Within PBE+D3(BJ), the (100) surface plane of potassium tetrafluoroaluminate (KAlF4) (space group I-4m2) (14.6 Å film) is found to have an E_vac − E_CBM of 2.48 eV.